Q: What does PBEsol give for monoclinic O10 Sb2 Ta1 V1 (Cm) (remark: doubtful: the cell and its end members may not have kept one structure)?
A: The ΔH_mix relative to TaSbO5 (Pm) and VSbO5 (Pm) is -2.623 meV atom⁻¹.